{"compound": "AlN3Y2", "space_group": "P-3m1", "method": "DFT (PBEsol)", "volume [Å³/atom]": 12}